Computed values

DFT-r2SCAN predicts that Ti5Rh3 (Im-3m) has an atomic volume of 14.9 Å^3/atom.
DFT-r2SCAN predicts that NiCeO3 (R-3c) (remark: doubtful) has a C44 of 70.43 GPa, a Γ-point frequency of the computational cell's topmost phonon branch of 567.3 cm⁻¹, a νH of 0.359, a longitudinal sound velocity vl (polycrystalline) of 5.592 km s⁻¹, a polycrystalline shear wave velocity of 2.620 km s⁻¹ and a Debye temperature ΘD from the average sound velocity of 390.7 K.
DFT-PBEsol gives Hf2N2Se (Immm) (on the lattice of Hf2N2S) a computed direct band gap of 1.837 eV.
MEAM (force field) gives AlCo7 (Fm-3m) (+1.5% uniaxial strain along [001], other dimensions held) a frequency of the lowest Γ-point optical mode (negative values denote imaginary frequencies) of -60.39 cm⁻¹.
DD-PBE0 predicts that Al2InN3 (P3m1) (-2% uniaxial strain along [0001]) has a computed direct band gap of 2.643 eV.
r2SCAN+rVV10 predicts that In5CoLa (P4/mmm) has a formation energy of -0.35 eV/atom.
DFT (LDA) predicts that Cu2MgCl4 (P-42m) has a formation energy of -1.16 eV/atom.
DFT-r2SCAN predicts that Ba3SrGe2Te8 (Pm) has a mean first-shell distance ⟨R⟩ for the Te site of 2.582 angstrom.
DFT-PBEsol gives HfTeH2 (R3m) a Voigt–Reuss–Hill shear modulus of 66.97 GPa, an aggregate Young's modulus Y (VRH) of 164.5 GPa, a C11 of 216.8 GPa, a C12 of 52.73 GPa, a C13 of 35.75 GPa and a C33 of 224.9 GPa.
r2SCAN+rVV10 gives V2TiCN2 (P3m1) (on the lattice of TiW2CN2) (remark: doubtful: the cells may be in different spin or electronic states, so their differences needn't come from the stated change) an electronic DOS in a window of about ±0.2 eV centered on the Fermi energy of 0.381 states/eV per atom.
DFT-HSE06 predicts that TiCaSb2 (R3m) has a formation energy of -0.72 eV/atom.
DFT (LDA) gives SnPb2SrO (P4/mmm) a C44 of 28.45 GPa, a νH of 0.275, a longitudinal sound velocity vl (polycrystalline) of 3.475 km s⁻¹, a polycrystalline shear wave velocity of 1.938 km s⁻¹ and a Debye temperature ΘD from the average sound velocity of 221.0 K.
MACE-MPA-0 (machine-learned potential) gives NiNbSi (I4/mmm) (remark: without LO-TO splitting) a highest-frequency Γ mode without LO–TO splitting of 339 cm⁻¹.
MACE-MPA-0 (machine-learned potential) predicts that MoAu2Ag (P4/mmm) (remark: without LO-TO splitting) has a highest-frequency Γ mode without LO–TO splitting of 171 cm⁻¹.
r2SCAN+rVV10 predicts that TiSnO (P3m1) has a formation energy of -1.62 eV/atom.
DFT-PBEsol predicts that AlAgMg2Te4 (I-42m) has a frequency of the lowest Γ-point optical mode (negative values denote imaginary frequencies) of 36.87 cm⁻¹, an ε∞ (isotropic average) of 7.034, a static refractive index n(0) averaged over directions of 2.652 and an extraordinary minus ordinary refractive index of -0.053.